Simulation summary

With r2SCAN ΔSCF on r2SCAN+rVV10 geometries, we obtain for an N atom (bonded to 2 C and Ti) of intact adsorbed Ti(NMe2)4 on clean (111) surface of iridium (adsorption density 0.98 nm⁻²) (remark: not checked against measurements; the hole is probably overscreened in this small cell; a charge-transfer final state, so the main line may lie higher) a Fermi-referenced N 1s BE plus the adsorbate-free surface's work function, minus the 1s BE of nitrogen bonded to 2 C and Ti in gas-phase TDMAT of 0.44 eV and a final-state (screening) part of the N 1s shift (relative to N bonded to 2 C and Ti in gaseous Ti(NMe2)4, after adding the adsorbate-free surface's work function) of -1.77 eV.
With DD-r2SCAN, we obtain for a defect pair of a Zn antisite on the Ga site and substitutional Sn on the Ga site (Zn_Ga–Sn_Ga) in IGZO (InGaZnO₄) in P2/m (cations ordered, energetically most favourable configuration at each charge) (remark: not checked against measurements) a (1+/0) thermodynamic transition level above the valence band edge of 0.77 eV, a pressure coefficient of ε(+1/0) − EV of -22 meV/GPa and a pressure coefficient of the (+1/0) transition level relative to the conduction band, as depth below the CBM of 45 meV/GPa.
With r2SCAN+rVV10, we obtain for a substrate-free Hf₀.₅Zr₀.₅O₂ film 3 cation layers thick, cut parallel to the (211) plane of the antipolar Pbca crystal (indices based on a 10.0 × 5.2 × 5.1 Å unit cell, layered Hf/Zr ordering, bare surfaces) (remark: not checked against measurements) a cation interlayer distance d_1,2, counted from the surface and averaged over the two sides of the slab of 2.958 Å.
Calculations on the (100) surface of diplatinum silicide (Pt₂Si) in I4/mmm (slab thickness 15.8 Å, 1×1 surface unit cell, geometry optimized, interplanar distance at the cut 1.97 Å, mixed Pt/Si termination on both faces, Si at depth 1.95 Å from the uppermost atom) with r2SCAN meta-GGA yield an out-of-plane displacement Δz from the bulk site (positive outward) of 0.10 Å, an in-plane displacement from the bulk position of 0.00 Å, a net Bader charge of 1.60 e and a nearest Si–Pt separation of 2.436 Å.
With harmonic transition-state theory on rev-vdW-DF2, we obtain for the reaction (Cp)* → cyclo[CCHCHCHCH]* + H* on Rh(111) precovered with 4.0 CO per nm² (1.01 nm² surface supercell) (remark: this method missed its lab check on clean surfaces' barriers) a decadic logarithm of the forward rate coefficient in s⁻¹ at 200 °C of 1.9, a decadic logarithm of the forward rate coefficient in s⁻¹ at 300 °C of 3.9, a decadic logarithm of the forward rate coefficient in s⁻¹ at 400 °C of 5.3 and a 300 °C reverse rate constant per site at unit coverages, log10(k/s⁻¹) of 9.7.
With RPBE on rescaled rev-vdW-DF2 geometries, we obtain for W in place of one Si atom 5.4 Å below the Si-terminated C49-TiSi2(021) surface (axes a < c < b) (remark: the same calculation in rev-vdW-DF2 missed its lab check on pure metals; the real surface would probably be partly covered by its own adatoms) a ΔE_sub (W from W(s), Si to Si(s)) of 1.84 eV.
Calculations on a polycrystalline CsCl-type IrAl interconnect line with a 1 nm nonconducting liner (trench twice as deep as wide, 295 K, diffuse walls, grains as long as the conductor is wide) with r2SCAN + a Boltzmann-Landauer line model (remark: not checked against measurements; some of the line model's inputs missed their lab checks; the comparison may favor copper; the functionals differ widely on the bulk resistivity; the grain boundaries' resistance may not be converged) yield a resistance normalised to a Cu line with a 2 nm liner, 10 nm wide trench of 8.01, a resistance normalised to a Cu line with a 2 nm liner, 20 nm wide trench of 9.48 and a resistance normalised to a Cu line with a 2 nm liner, 50 nm wide trench of 8.02.
Calculations on the reaction OH* + BuPO3H2 → O2P(OH)Bu* + H2O (BuPO3H2 = butylphosphonic acid) on hydroxylated monoclinic ZrO2(-111), with 4.5 bridging OH per nm² (1.33 nm² cell, gas at 10 Pa) with transition-state theory on HSE06-D3(BJ)//r2SCAN+rVV10 (remark: not checked against measurements; an upper limit; with estimated vibrations) yield an EA (Arrhenius) for volatile product desorption at 250 °C of 1.31 eV and a base-10 logarithm of the product desorption rate constant in s⁻¹ at 250 °C of 3.8.